Relaxed structures from a DFT study of N on O's site next to Si on Al's site in LaAlO3 (R-3c)

They can include metastable forms, forms that only their symmetry keeps from distorting, and reference structures, such as a clean host or a free molecule. Many lattices were held, and may come from another functional. Learned potentials proposed many of the starting structures, and made any amorphous part.

A supercell with the defect (15 Al, 16 La, 1 N, 47 O and 1 Si atoms, charge +4), relaxed in r2SCAN:
80
Lattice="0 -6.1994 8.7408 -5.3688 3.0997 8.7408 -5.3688 -3.0997 -8.7408" pbc="T T T"
La -5.354 -3.086 -5.292
O -6.811 -2.451 -3.275
O -4.114 -2.304 -3.318
O -5.347 -4.683 -3.244
Al -5.411 -3.121 -2.185
La -2.882 -1.681 -1.193
La -5.326 -6.066 -1.11
O -6.688 -3.903 -1.051
O -4.026 -3.839 -1.094
La -7.951 -1.605 -1.135
O -5.451 -1.536 -1.142
N -1.04 -0.205 -0.348
Al -5.357 -0.005 -0.004
O -6.815 -0.715 1.022
O -6.743 -5.584 1.052
O -4.056 -5.351 1.084
La -5.408 -3.117 1.12
O -2.543 -3.019 1.067
O -9.603 -0.962 1.124
O -4.057 -0.89 1.102
O -5.214 -7.815 1.23
O -7.973 -3.137 1.167
Al -5.351 -6.158 2.228
Al -8.023 -1.559 2.225
Al -2.807 -1.631 2.278
O -1.226 -2.145 3.143
O -2.675 0.035 3.115
O -5.484 -4.59 3.211
O -8.159 0.064 3.18
O -6.627 -7.008 3.345
O -3.947 -6.817 3.318
La -2.703 -4.671 3.308
La -8.036 -4.639 3.293
O -6.612 -2.167 3.287
La -5.383 -0.002 3.283
O -9.291 -2.376 3.371
O -3.953 -2.424 3.373
Al -8.053 -7.742 4.365
Al -10.735 -3.1 4.367
Al -5.385 -3.122 4.373
Al -8.05 1.545 4.372
O -6.815 -3.823 5.392
O -1.457 -3.815 5.377
La -8.05 -1.597 5.449
O -6.78 0.582 5.409
O -4.14 0.825 5.427
O -2.577 -6.262 5.533
La -5.399 -6.189 5.452
O -4.147 -4.059 5.453
O -5.253 -1.654 5.523
La -2.69 -1.584 5.492
O -8.019 -6.242 5.555
O -9.507 -4.004 5.554
Al -2.76 -4.654 6.508
Al -5.404 -0.122 6.469
Al -8.019 -4.636 6.561
O -6.601 -5.298 7.63
O -1.216 -5.214 7.581
O -8.111 -3.087 7.642
La -5.373 -3.12 7.617
O -2.795 -3.04 7.556
O -5.816 1.823 7.588
O -3.914 -5.481 7.735
O -6.657 -0.82 7.662
O -4.024 -0.548 7.686
O -9.251 -5.51 7.839
Al -8.043 -1.539 8.738
Al -2.688 -1.546 8.744
Si -10.237 -5.958 9.017
La -2.781 -4.57 9.85
O -4.062 -2.306 9.784
La -5.371 -0.139 9.85
O -5.302 -4.672 9.894
La -7.821 -4.523 9.925
O -6.727 -2.369 9.855
Al -5.325 -3.079 10.949
O -3.94 -3.771 12.012
O -5.406 -1.517 11.991
O -6.624 -3.909 12.062
La -5.362 -3.084 14.109

A supercell with the defect (15 Al, 16 La, 1 N, 47 O and 1 Si atoms, charge +4), relaxed in HSE06:
80
Lattice="0 -6.1994 8.7408 -5.3688 3.0997 8.7408 -5.3688 -3.0997 -8.7408" pbc="T T T"
La -5.357 -3.089 -5.287
O -6.826 -2.477 -3.276
O -4.123 -2.299 -3.326
O -5.341 -4.692 -3.23
Al -5.41 -3.12 -2.185
La -2.881 -1.676 -1.196
O -5.455 -1.521 -1.162
La -5.315 -6.057 -1.108
O -4.016 -3.822 -1.094
La -7.947 -1.604 -1.136
O -6.673 -3.9 -1.03
N -1.031 -0.177 -0.388
Al -5.358 -0.006 -0.005
O -6.756 -5.617 1.048
O -6.837 -0.716 0.998
O -4.07 -5.359 1.063
La -5.408 -3.116 1.119
O -2.537 -3.028 1.083
O -9.635 -0.999 1.118
O -4.078 -0.921 1.105
O -7.961 -3.156 1.193
O -5.209 -7.843 1.263
Al -5.351 -6.157 2.23
Al -8.021 -1.56 2.228
Al -2.806 -1.632 2.283
O -1.209 -2.123 3.138
O -2.678 0.051 3.087
O -5.492 -4.569 3.182
O -8.178 0.079 3.156
O -3.934 -6.787 3.322
La -2.705 -4.669 3.308
La -8.034 -4.638 3.29
O -6.591 -2.132 3.288
La -5.38 0.004 3.283
O -6.611 -7.001 3.373
O -9.27 -2.38 3.396
O -3.93 -2.424 3.401
Al -8.053 -7.742 4.366
Al -5.384 -3.123 4.372
Al -8.051 1.544 4.371
O -1.479 -3.81 5.35
O -6.835 -3.826 5.365
O -6.795 0.547 5.401
O -4.159 0.821 5.401
O -2.565 -6.274 5.547
La -5.401 -6.194 5.452
O -4.166 -4.093 5.452
La -8.049 -1.601 5.451
La -2.687 -1.588 5.497
O -8.017 -6.258 5.58
O -9.526 -4.028 5.563
O -5.242 -1.676 5.551
Al -2.759 -4.655 6.505
Al -5.401 -0.128 6.466
Al -8.018 -4.636 6.559
O -2.808 -3.024 7.533
O -5.848 1.874 7.541
O -6.582 -5.271 7.625
O -1.199 -5.19 7.578
O -8.111 -3.073 7.62
La -5.37 -3.122 7.615
O -6.641 -0.809 7.682
O -4.011 -0.515 7.689
O -3.893 -5.481 7.757
O -9.228 -5.511 7.879
Al -8.042 -1.537 8.737
Al -2.687 -1.546 8.744
Si -10.238 -5.969 9.031
La -2.786 -4.568 9.847
O -4.076 -2.312 9.763
O -5.3 -4.687 9.911
La -7.818 -4.525 9.928
O -6.736 -2.385 9.855
La -5.377 -0.153 9.851
Al -5.325 -3.08 10.947
O -3.924 -3.746 12.009
O -5.41 -1.508 11.978
O -6.612 -3.914 12.072
Al -5.366 0 13.108
La -5.363 -3.079 14.096

A supercell with the defect (15 Al, 16 La, 1 N, 47 O and 1 Si atoms, charge +4), relaxed in PBEsol:
80
Lattice="0 -6.1994 8.7408 -5.3688 3.0997 8.7408 -5.3688 -3.0997 -8.7408" pbc="T T T"
La -5.356 -3.087 -5.289
O -6.831 -2.486 -3.276
O -4.128 -2.292 -3.33
O -5.332 -4.693 -3.229
Al -5.41 -3.12 -2.186
La -2.887 -1.675 -1.197
O -5.461 -1.517 -1.168
La -5.313 -6.055 -1.106
O -4.014 -3.818 -1.095
La -7.945 -1.604 -1.138
O -6.668 -3.903 -1.027
N -1.05 -0.176 -0.378
Al -5.359 -0.005 -0.005
O -6.762 -5.633 1.04
O -6.845 -0.711 0.991
O -4.078 -5.349 1.062
La -5.408 -3.115 1.12
O -2.527 -3.03 1.081
O -9.632 -1.022 1.12
O -4.085 -0.93 1.103
O -7.948 -3.164 1.201
O -5.196 -7.841 1.269
Al -5.353 -6.158 2.227
Al -8.024 -1.559 2.224
Al -2.8 -1.629 2.277
O -1.201 -2.115 3.14
O -8.19 0.086 3.15
O -2.688 0.056 3.087
O -5.511 -4.563 3.176
O -3.93 -6.771 3.326
La -2.705 -4.666 3.307
La -8.036 -4.638 3.291
O -6.584 -2.113 3.291
La -5.377 0.005 3.285
O -6.604 -7.011 3.372
O -9.262 -2.386 3.4
O -3.922 -2.433 3.403
Al -8.053 -7.742 4.365
Al -10.735 -3.099 4.367
Al -5.385 -3.12 4.372
Al -8.051 1.546 4.371
O -1.483 -3.805 5.35
O -4.175 -4.106 5.448
O -6.844 -3.814 5.363
O -6.8 0.539 5.401
O -4.164 0.834 5.402
La -5.405 -6.196 5.451
La -8.049 -1.6 5.452
La -2.688 -1.587 5.494
O -8.004 -6.259 5.577
O -2.551 -6.277 5.554
O -9.533 -4.037 5.562
O -5.226 -1.675 5.556
Al -2.759 -4.654 6.506
Al -5.4 -0.118 6.473
Al -8.022 -4.638 6.56
O -2.82 -3.018 7.525
O -5.855 1.857 7.543
O -6.577 -5.262 7.624
O -1.198 -5.172 7.581
O -8.124 -3.072 7.621
La -5.372 -3.12 7.613
O -6.635 -0.819 7.686
O -4.004 -0.503 7.696
O -3.887 -5.485 7.763
O -9.22 -5.522 7.863
Al -8.043 -1.536 8.738
Al -2.688 -1.546 8.743
Si -10.236 -5.978 9.027
La -2.787 -4.57 9.845
O -4.083 -2.312 9.758
La -5.378 -0.158 9.85
O -5.297 -4.691 9.916
La -7.82 -4.528 9.928
O -6.743 -2.391 9.857
Al -5.327 -3.083 10.948
O -3.919 -3.737 12.009
O -5.42 -1.508 11.976
O -6.608 -3.92 12.076
La -5.365 -3.078 14.099

A supercell with the defect (15 Al, 16 La, 1 N, 47 O and 1 Si atoms, charge +4), relaxed in RPBE:
80
Lattice="0 -6.1994 8.7408 -5.3688 3.0997 8.7408 -5.3688 -3.0997 -8.7408" pbc="T T T"
La -5.357 -3.086 -5.298
O -6.829 -2.476 -3.276
O -4.126 -2.293 -3.33
O -5.337 -4.691 -3.237
Al -5.412 -3.121 -2.189
La -2.887 -1.68 -1.197
O -5.458 -1.524 -1.159
La -5.32 -6.062 -1.105
O -4.017 -3.826 -1.098
La -7.953 -1.604 -1.135
O -6.674 -3.906 -1.035
N -1.069 -0.201 -0.337
Al -5.36 -0.004 -0.006
O -6.758 -5.624 1.04
O -6.839 -0.709 0.997
O -4.073 -5.342 1.071
La -5.407 -3.111 1.118
O -2.526 -3.018 1.065
O -9.622 -1.005 1.131
O -4.074 -0.914 1.101
O -7.952 -3.155 1.191
O -5.199 -7.834 1.252
Al -5.354 -6.155 2.226
Al -8.023 -1.557 2.224
Al -2.796 -1.626 2.271
O -1.201 -2.121 3.13
O -2.678 0.051 3.092
O -5.51 -4.568 3.184
O -8.182 0.08 3.16
O -3.934 -6.78 3.323
La -2.7 -4.666 3.304
La -8.039 -4.639 3.29
O -6.586 -2.121 3.287
La -5.377 0.006 3.283
O -6.61 -7.012 3.361
O -9.265 -2.388 3.393
O -3.925 -2.433 3.389
Al -8.052 -7.741 4.364
Al -10.734 -3.1 4.367
Al -5.385 -3.119 4.37
Al -8.051 1.547 4.371
O -4.17 -4.095 5.446
O -6.839 -3.807 5.371
O -1.476 -3.807 5.361
O -6.795 0.556 5.409
O -4.158 0.839 5.413
La -5.404 -6.194 5.451
O -5.225 -1.665 5.543
La -8.052 -1.597 5.451
La -2.688 -1.584 5.49
O -8.006 -6.251 5.567
O -2.552 -6.273 5.551
O -9.531 -4.031 5.563
Al -2.762 -4.654 6.507
Al -5.402 -0.117 6.474
Al -8.022 -4.636 6.558
O -2.814 -3.026 7.533
O -6.585 -5.272 7.623
O -1.208 -5.191 7.6
O -8.128 -3.083 7.633
La -5.373 -3.119 7.616
O -5.816 1.823 7.593
O -6.642 -0.83 7.673
O -4.009 -0.512 7.695
O -9.235 -5.528 7.848
O -3.897 -5.485 7.753
Al -8.044 -1.538 8.737
Al -2.689 -1.546 8.743
Si -10.242 -5.981 9.019
La -2.783 -4.573 9.848
O -4.079 -2.307 9.765
La -5.378 -0.145 9.845
O -5.299 -4.685 9.907
La -7.828 -4.53 9.924
O -6.743 -2.384 9.858
Al -5.329 -3.081 10.948
O -3.926 -3.748 12.01
O -5.419 -1.511 11.983
O -6.612 -3.918 12.074
La -5.363 -3.083 14.11
